When an O atom (bonded to 3 Ga; 2.54 Å from the defect) at interstitial H (charge -1; as a hydroxyl; nearest metals Ga at 2.4 Å, Ga at 2.4 Å, Ga at 2.8 Å, Ga at 3.2 Å and Ga at 3.4 Å) in amorphous Ga2O3 is calculated with LAK on r²SCAN geometries (remark: such values missed their lab check; a learned potential made the glass; metals trap two of the electrons, and in HSE06 such forms are almost never as stable as charge +1; includes a lasting rearrangement of the glass), the quadrupole coupling C_Q of ¹⁷O is 5.00 MHz. We ran DFT-HSE06 on CaRh6As4 (P-6m2) (r2SCAN structure) and found that its mean Fermi velocity is 4.36 ×10⁵ m/s. When Ru(C2H5)Cl(CO)3(a) → RuCl(CO)3(a) + C2H5(a) on the ruthenium (0001) surface is calculated with r²SCAN+rVV10//rev-vdW-DF2 (remark: this method puts whole depositions too far uphill; a ligand is bound by another atom than usual), the reaction energy (each species adsorbed separately) is -0.84 eV. We ran DFT-r2SCAN on an O atom (bonded to 2 Ga and 2 Zn at 1.88 to 2.17 Å) in amorphous InGaZnO4 of low density (5.24 g/cm³) (defect-free, quenched sample 3) (remark: such values missed their lab check; a learned potential made the glass) and found that its quadrupole coupling C_Q of ¹⁷O is 2.23 MHz and its field-gradient asymmetry η is 0.64. We ran DFT-r2SCAN on an As interstitial defect (As_i) in sapphire (aluminium oxide) (charge state +3) and found that its on-site force constant of As (softest direction) is 37.3 eV/Å², its on-site force constant of As (intermediate direction) is 39.5 eV/Å² and its on-site force constant of As (stiffest direction) is 39.5 eV/Å². We ran r²SCAN+rVV10 on a free-standing (001) film of 2 cation layers cut from monoclinic (P21/c) ZrO2 (bare) (remark: not checked against measurements; it may have no barrier to the lower form; only metastable) and found that its mean bond length of O bound to 2 cations (at the surface) is 2.03 Å, its mean Bader charge of O bound to 2 cations (at the surface) is -1.25 e, its mean bond length of O bound to 3 cations (at the surface) is 2.10 Å, its mean Bader charge of O bound to 3 cations (at the surface) is -1.33 e, its mean bond length of O bound to 4 cations (at the surface) is 2.23 Å and its mean Bader charge of O bound to 4 cations (at the surface) is -1.36 e. We ran scalar-relativistic Hartree-Fock on a free pair of neutral sodium and platinum atoms (b = 0 trajectory on the lowest electronic state found, as a function of relative translational energy) (remark: not checked against measurements; lacks spin-orbit coupling, which matters here) and found that its distance of closest approach (at 1 eV) is 2.015 Å, its distance of closest approach (at 3 eV) is 1.827 Å, its distance of closest approach (at 10 eV) is 1.534 Å, its distance of closest approach (at 30 eV) is 1.276 Å and its distance of closest approach (at 100 eV) is 1.004 Å. We ran optB88-vdW//r²SCAN+rVV10 on the reaction N-H* + Hf(MeCp)2Me2 → N-Hf(MeCp)2Me* + CH4 (with that N pulled off the surface in the product's settled form, so that the unit has no bond to the surface; Hf(MeCp)2Me2 = dimethylbis(methylcyclopentadienyl)hafnium) on AlN(0001), with NH2 on three in four of the top Al atoms and NH3 on the rest (1.00 nm² cell) (remark: r2SCAN+rVV10 missed its lab check on barriers; the polar slab has an unscreened field; the saddle covers only part of the step) and found that its activation barrier (from the adsorbed state) is 2.14 eV and its transition-state energy (relative to the separated reactants) is 1.20 eV. When one Kr atom in amorphous silicon oxycarbide with 9% C and no H (modelled as Si42C10O64) (at one cell's bottleneck, in a ring of 12 Si, 1 C and 11 O atoms, centred 2.78 Å from the nearest atom of the undisturbed glass, closest contact Kr to O 2.90 Å, at the transition state) is calculated with r²SCAN+rVV10 (remark: the glass is a bond-switching model), the Bader charge of Kr is 0.02 e, the largest displacement of an atom of the glass is 0.14 Å and the strain energy of the glass is 0.05 eV. When the antiphase domain boundary on (110) in BN (boron nitride) (F-43m, #216) (laterally displaced from the ideal geometry, in-plane biaxial strain ε = −2%) is calculated with DFT-r2SCAN, the expansion normal to the fault is 0.07 Å. We ran rev-vdW-DF2 on a single Ag adatom on bare GaN(10-10) (remark: the same calculation in r2SCAN+rVV10 missed its lab check on metal adatoms) and found that its adsorption energy from the free atom (negative if bound) is -1.459 eV. We ran rev-vdW-DF2 on Au_4 on clean GaAs(110) (unreacted with the surface) (remark: the same calculation in r2SCAN+rVV10 missed its lab check; the flat form isn't level) and found that its energy of the heaped or upright form less the flat-lying form is 0.54 eV. When a free pair of neutral potassium and vanadium atoms (b = 0 trajectory on the lowest electronic state found, as a function of relative translational energy) is calculated with scalar-relativistic MP2 (remark: not checked against measurements; less sure, as one determinant describes the pair poorly), the distance of closest approach (at 1 eV) is 2.200 Å and the distance of closest approach (at 3 eV) is 1.868 Å. When a free pair of neutral cobalt and ruthenium atoms (lowest electronic state found, relative to the separated-atom limit) is calculated with scalar-relativistic MP2 (remark: not checked against measurements; less sure, as one determinant describes the pair poorly), the interaction energy (0.9 Å apart) is 175.7 eV, the interaction energy (1 Å apart) is 102.6 eV and the interaction energy (2 Å apart) is -1.342 eV. When gaseous ScFCl2⁻ (doublet, anion of: dichlorofluoroscandium) is calculated with ωB97X-D3(BJ), the zero-point energy is 0.094 eV. We ran r²SCAN-D4//ωB97X-D3(BJ) on the SbH2⁻ + NH2 channel of dissociative attachment to SbH2(NH2) in the gas phase (remark: not checked against measurements) and found that its thermochemical threshold energy at 0 K is 1.09 eV.